Calculated properties

A zinc-on-gallium substitution neighboring an interstitial hydrogen atom in ZB gallium monoarsenide (charge 0, atom: As with 1 Zn at 2.38 Å and 3 Ga at 2.44 Å, 2.4 Å from the defect) was studied in DFT (r2SCAN), where its ground-state Bader charge of As equals -0.69 e and its shift in the QTAIM atomic charge of As from its value in the defect-free crystal equals -0.02 e.